OFR2 gives Pt2Cu3Au3 [P2/m] (1 + 1 superlattice) a DOS near E_F (about ±0.4 eV) of 0.371 states/eV per atom.

vdW-DF2 gives LiIrNiGa [F-43m] a DOS near E_F (about ±0.4 eV) of 0.366 states/eV per atom.

r²SCAN predicts that SrMg2Sn2 [I4/mmm] has a DOS near E_F (about ±0.4 eV) of 0.311 states/eV per atom.

GGA-PBEsol predicts that La2AuZnSiGe [P3m1] (superlattice with 2/2 periodicity) has a DOS near E_F (about ±0.4 eV) of 0.652 states/eV per atom.

r²SCAN predicts that Fe2MnPt2Ni [P4mm] (remark: not the ground state) has a DOS near E_F (about ±0.4 eV) of 0.610 states/eV per atom, a degree of spin polarisation around E_F of -52.12 % and a largest local spin magnetic moment μ_spin of 3.891 μ_B.

DFT-LDA predicts that ordered Mg0.5Cd0.5Te [P-6m2] (superlattice with 4/4 periodicity) has a DOS near E_F (about ±0.4 eV) of 0.161 states/eV per atom.

GGA-PBEsol predicts that Ca2HfTiSb4 [P21/m] (2 + 2 superlattice) has a DOS near E_F (about ±0.4 eV) of 0.385 states/eV per atom.

optPBE-vdW predicts that AuAlZn [P4/nmm] (superlattice with 1/1 periodicity) has a DOS near E_F (about ±0.4 eV) of 0.356 states/eV per atom.

MS-PBEl predicts that SrPt2Sb2 [P4/nmm] has a DOS near E_F (about ±0.4 eV) of 0.479 states/eV per atom.

r²SCAN predicts that Hf2Nb2C2SeS [P3m1] (2 + 2 superlattice) has a DOS near E_F (about ±0.4 eV) of 0.330 states/eV per atom.

HSE predicts that HfMn4Zn [F-43m] has a DOS near E_F (about ±0.4 eV) of 0.722 states/eV per atom.

DFT-LDA predicts that Ti6WIr5 [Cmmm] has a DOS near E_F (about ±0.4 eV) of 0.884 states/eV per atom.

HISS predicts that TiTaCN [C2/m] has a DOS near E_F (about ±0.4 eV) of 0.282 states/eV per atom.

vdW-DF-C09 gives LaCuHgAu [C2/m] (2 + 2 superlattice) a DOS near E_F (about ±0.4 eV) of 0.582 states/eV per atom.

r2SCAN+SOC predicts that orthorhombic Ti3Sn has a DOS near E_F (about ±0.4 eV) of 1.029 states/eV per atom.

r²SCAN predicts that TaMoIrRh [Pmmm] has a DOS near E_F (about ±0.4 eV) of 0.724 states/eV per atom.

AM05 gives MoPdCoNiGe2 [P4mm] (superlattice with 2/2 periodicity) (remark: doubtful: the average over energy may be far from the value at the Fermi level itself, and can even change the other way) a DOS near E_F (about ±0.4 eV) of 0.910 states/eV per atom.

AM05 predicts that CrB-type YGe has a DOS near E_F (about ±0.4 eV) of 0.517 states/eV per atom.

GGA-PBEsol gives MgCdSc4O2 [R-3m] (2 + 2 superlattice) a DOS near E_F (about ±0.4 eV) of 0.601 states/eV per atom.

HSE predicts that Ta5V5Cu2 [Pmmm] (1 + 1 superlattice) has a DOS near E_F (about ±0.4 eV) of 0.922 states/eV per atom.

GGA-PBEsol predicts that HfV3 [P4/nmm] has a DOS near E_F (about ±0.4 eV) of 1.512 states/eV per atom.

r²SCAN gives GdLuTi4Ir4 [P4/nmm] (2 + 2 superlattice) a DOS near E_F (about ±0.4 eV) of 0.787 states/eV per atom, a degree of spin polarisation around E_F of 2.11 % and a largest local spin magnetic moment μ_spin of 7.322 μ_B.

GGA-PBEsol gives Hf4MnFeIr2 [P4/mmm] (1 + 1 superlattice) a DOS near E_F (about ±0.4 eV) of 0.511 states/eV per atom, a degree of spin polarisation around E_F of 21.89 %, a largest local spin magnetic moment μ_spin of 1.156 μ_B, an E_MCA (positive: easy axis, negative: easy plane) of 0.006 meV per atom, a K_MCA (> 0 for an easy axis) of 0.057 MJ/m³ and an atomic orbital magnetic moment (most magnetic element) of 0.015 μ_B.

r²SCAN gives Ru2BC [P-6m2] (superlattice with 2/2 periodicity) a DOS near E_F (about ±0.4 eV) of 0.333 states/eV per atom.

HSE predicts that LaZrCo2SiGe [P2/m] (superlattice with 1/1 periodicity) has a DOS near E_F (about ±0.4 eV) of 0.416 states/eV per atom.

r2SCAN+rVV10 gives CoRuCuAl2 [P4mm] (superlattice with 1/1 periodicity) a DOS near E_F (about ±0.4 eV) of 0.703 states/eV per atom.

r²SCAN predicts that HfSnTe4 [P3m1] (2 + 2 superlattice) has a DOS near E_F (about ±0.4 eV) of 0.258 states/eV per atom.

optPBE-vdW gives ZrNb2MoS8 [Cm] a DOS near E_F (about ±0.4 eV) of 0.562 states/eV per atom.

r2SCAN+rVV10 predicts that ordered Hf1.5Zr1.5Pt2Ni [P-1] (superlattice with 2/2 periodicity) has a DOS near E_F (about ±0.4 eV) of 0.656 states/eV per atom.

r²SCAN predicts that TiPdAu [Cmmm] (superlattice with 1/1 periodicity) has a DOS near E_F (about ±0.4 eV) of 0.458 states/eV per atom.

DFT-LDA predicts that Pt2Al3 [P-3m1] has a DOS near E_F (about ±0.4 eV) of 0.185 states/eV per atom.

HSE predicts that Hg4SrBiAs [R3m] (superlattice with 1/1 periodicity) has a DOS near E_F (about ±0.4 eV) of 0.284 states/eV per atom.